{"compound": "Fe₂NS₃", "space_group": "Pm", "method": "DFT-LDA", "magnetic moment [Bohr magnetons per atom]": 0.13}
{"compound": "Mg₄PdZn₂", "space_group": "R3̄m", "method": "HISS", "calculated energy band gap [eV]": 0.00}
{"compound": "1T-Te₂Zr", "space_group": "P3̄m1", "system": "antimony replacing zirconium, sublattice concentration 1/9", "method": "rev-vdW-DF2", "density of electronic states g(E) within roughly 0.4 eV on either side of the Fermi level [states/eV per atom]": 0.333}
{"compound": "AsS₂Sb₂", "space_group": "C2/m", "system": "silicon replacing arsenic, sublattice concentration 1/6", "method": "rVV10", "density of electronic states g(E) within roughly 0.4 eV on either side of the Fermi level [states/eV per atom]": 0.251}
{"compound": "Cd₃MgSeTe₃", "space_group": "Pmm2", "system": "neutral vacant tellurium site (site 1 of 3), 32-atom simulation cell, with respect to the elemental phases", "method": "r2SCAN meta-GGA", "formation energy E_f [eV]": 2.88}
{"compound": "Al₃Sc₂Zn(101̄0) surface", "space_group": "P6₃/mmc", "system": "13.8 Å thick film", "method": "SG4", "WF [eV]": 3.58}
{"compound": "AuSbSn", "space_group": "F4̄3m", "system": "bismuth replacing antimony, sublattice concentration 1/8", "method": "r2SCAN+SOC", "density of electronic states g(E) within roughly 0.4 eV on either side of the Fermi level [states/eV per atom]": 0.369}
{"compound": "CaCu₆O₈", "space_group": "Fm3̄m", "method": "r2SCAN meta-GGA", "remark": "doubtful: a missing or small moment may come from starting with too little spin, or none", "density of electronic states g(E) within roughly 0.4 eV on either side of the Fermi level [states/eV per atom]": 0.452}
{"compound": "Ge₂O₁₂Y₅", "space_group": "C2/m", "system": "fluorine replacing oxygen (site 3 of 4), sublattice concentration 1/24", "method": "HSE06 hybrid DFT", "density of electronic states g(E) within roughly 0.4 eV on either side of the Fermi level [states/eV per atom]": 0.482}
{"compound": "AuPdScZn", "space_group": "F4̄3m", "system": "neutral palladium-on-zinc antisite, 32-atom simulation cell, with respect to the elemental phases", "method": "DFT-LDA", "remark": "doubtful: it includes the strain energy of another functional's geometry", "formation energy E_f [eV]": -0.04}
{"compound": "Ir₂Rh(101) surface", "space_group": "I4/mmm", "system": "10.5 Å thick film", "method": "DFT (PBEsol)", "density of electronic states g(E) within roughly 0.2 eV on either side of the Fermi level [states/eV per atom]": 1.208}
{"compound": "In5Al2N2P5", "space_group": "Imm2", "system": "neutral In-on-Al antisite (next to 4 P), 28-atom cell, from the pure elements", "method": "N12", "remark": "doubtful: it includes the strain energy of another functional's geometry", "formation energy E_f [eV]": 0.65}